Simulation summary

Formula	Symmetry	System	Method	Remark	Result
orthorhombic Si2CN4 (silicon carbodiimide nitride)	Aea2	Na_Si defect	r2SCAN with HSE06 band edges	an unsure finite-size correction; such peaks were too low in GaN	PL band maximum ħω_max for radiative capture of a CBM electron in charge state -2 2.14 eV
CaF2	Fm-3m	Ni migration by the interstitial mechanism, path: the lowest for long-range travel, charge 0	r2SCAN	not checked against measurements	migration barrier 0.60 eV; migration volume ΔV_m = ∂E_m/∂P -9.1 Å3; biaxial strain sensitivity of the activation energy for migration, (001) plane, tension positive, signed minimum over orientations 51 meV/%; rate of change of the diffusion barrier with equibiaxial tensile strain in the (001) plane, highest value over orientations 118 meV/%; minimum strain derivative of the migration barrier over orientations, uniaxial stress along [110] (tensile strain positive) 14 meV/%; maximum strain derivative of the migration barrier over orientations, uniaxial stress along [110] (tensile strain positive) 48 meV/%
Pca2₁ Hf0.5Zr0.5O2 with 6.25% Ce on the cation sites	-	(001) film at +3% biaxial strain, one quasi-random Hf15Zr15Ce2O64 cell, lowest unconstrained path found for polarization reversal in 32 formula units	PBEsol	not checked against measurements; the path passes a structure below both polar states; its saddle is one of uniform reversal	activation barrier for ferroelectric switching 4.8 meV per formula unit
cyclo[CH(SiI3)CHCHCHCH]* ⟶ (Cp)* + SiI3* on Mo5Si3(110) with Si termination	-	-	harmonic transition-state theory on r2SCAN+rVV10//rev-vdW-DF2	the same calculation in rev-vdW-DF2 missed its lab check on barriers; the barrier may be far too high, as the path may not begin at the reactant's lowest pose; DFT didn't follow the whole path	log10 of the forward rate constant in s⁻¹ at 200 °C 3.2; log10 of the forward rate constant in s⁻¹ at 300 °C 5.2; log10 of the forward rate constant in s⁻¹ at 400 °C 6.6; log10 of the reverse reaction rate per site in s⁻¹ at unit coverages and 300 °C 0.5; log10 of the reactive sticking probability at 300 °C 0.0
hexagonal Re (rhenium)	P63/mmc	isolated [10-10] nanowire with a diameter of 0.48 nm, made, 6 atoms per repeat	PBEsol on rescaled r2SCAN geometries	functionals differ widely on its moments	Fermi-level DOS per atom 1.18 states/(eV atom)
reaction WH2Cp2(g) + 10 H2O(g) → W(s) + 10 CO(g) + 16 H2(g)	-	-	RPBE//rev-vdW-DF2	this method missed its lab check, putting depositions too far uphill	reaction energy (electronic) 13.68 eV; Δ_rG at 200 °C, p_i = 1 bar for every gas 0.92 eV; Δ_rG at 300 °C, p_i = 1 bar for every gas -1.06 eV; Δ_rG at 400 °C, p_i = 1 bar for every gas -3.07 eV
thermal ALD of Rh on Rh(111) from Rh(EtCp)(CO)2, then chd	-	doses: 10 Pa for 2 s then 100 Pa for 10 s, with 5 s purges, chd: 1,3-cyclohexadiene	a mean-field microkinetic model on rev-vdW-DF2 (worse than guessing on published processes)	this model missed its lab check; the model has no sink for the precursor's carbon, so any that stays limits growth; self-limited growth, with solid C favoured	net number of Rh atoms deposited per unit area per cycle at 400 °C 0.18 atoms/nm²
loss of one H atom from adsorbed CH3CNCH3 to the Co/Si-terminated CoSi2(110) surface, leaving CH3CNCH2* and H*	-	-	optB88-vdW//rev-vdW-DF2	the same calculation in rev-vdW-DF2 missed its lab check	intrinsic activation energy of the surface step, from the adsorbed reactant 1.23 eV